Computed values

| crystal | space group | case | method | remark | E$_{form}$ [eV/atom] |
|---|---|---|---|---|---|
| Ag2PbMnCl6 | R-3 | - | r²SCAN+rVV10 | doubtful: it includes the strain energy of another functional's geometry | -1.16 |
| platinum palladium germanide PtPd$_{2}$Ge$_{4}$ | R-3m, #166 | - | GGA-PBEsol | - | -0.36 |
| ordered Hf$_{0.5}$Zr$_{0.5}$VSe$_{4}$ | C2/m, #12 | two-dimensional (2D) nanosheet, 1 layer thick | PET-OMat-S (machine-learned potential) | doubtful: it includes the strain energy of another functional's geometry | -0.96 |
| Ge$_{3}$Te$_{4}$ | C2/m, #12 | - | GAM | doubtful: it includes the strain energy of another functional's geometry | 0.14 |
| scandium tin sulfide Sc$_{6}$Sn$_{2}$S | P-3m1, #164 | - | SCAN | doubtful: it includes the strain energy of another functional's geometry | -0.84 |
| Ti$_{3}$Nb$_{13}$ intermetallic | Amm2, #38 | - | HSE | - | 0.04 |
| Pt2PdGe4 | R-3m | - | HSE | doubtful: it includes the strain energy of another functional's geometry | -0.44 |
| SrCaTe4 | P4/nbm | - | r²SCAN | - | -1.28 |
| MnFeAl$_{2}$ intermetallic | Cmcm, #63 | - | r²SCAN | doubtful: it includes the strain energy of another functional's geometry | -0.21 |
| Mg$_{2}$Ga$_{2}$S$_{2}$Se$_{3}$ | P-3m1, #164 | - | r²SCAN+D3(BJ) | - | -1.18 |
| BeGeSb$_{2}$ | I-42d, #122 | - | HSE | doubtful: it includes the strain energy of another functional's geometry | -0.02 |
| Ni$_{7}$PtAl$_{4}$ intermetallic | Pm, #6 | - | GGA-PBEsol | - | -0.57 |
| ordered Zr$_{5}$Zn$_{0.5}$Cd$_{0.5}$Pb$_{3}$ | P-31m, #162 | - | HSE | doubtful: it includes the strain energy of another functional's geometry | -0.39 |
| yttrium silver silicide Y$_{3}$Ag$_{2}$Si$_{4}$ | C2/m, #12 | - | HSE | doubtful: it includes the strain energy of another functional's geometry | -0.66 |
| KNi$_{2}$TeSe | Cmcm, #63 | - | MS1 | doubtful: it includes the strain energy of another functional's geometry | -0.44 |
| Y$_{5}$ScAsS$_{5}$ | P1, #1 | - | HSE | - | -2.11 |
| Ba3In2Ge2 | Immm | - | PET-MAD-S 1.6 (machine-learned potential) | - | -0.68 |
| lanthanum yttrium copper silicide LaYCu$_{2}$Si$_{2}$ | P-3m1, #164 | - | HSE | doubtful: it includes the strain energy of another functional's geometry | -0.72 |
| ordered Mg$_{0.5}$Zn$_{0.5}$Hf$_{2}$O$_{5}$ | Amm2, #38 | - | LAK | doubtful: it includes the strain energy of another functional's geometry | -3.52 |
| VMnRuCo | F-43m | - | DFT-LDA | doubtful: it includes the strain energy of another functional's geometry | 0.02 |
| PdCuAgAu5 | C2/c | - | PET-OMAD-S (machine-learned potential) | - | -0.05 |
| Li2MgZrSe2S2 | P2/m | - | PET-MAD-S 1.6 (machine-learned potential) | - | -1.61 |
| manganese cobalt silicide Mn$_{3}$CoSi | P2$_{1}$3, #198 | - | GGA-PBEsol | - | -0.29 |
| HfSSe | Cm, #8 | two-dimensional (2D) nanosheet, 1 layer thick | r²SCAN+D3(BJ) | - | -1.64 |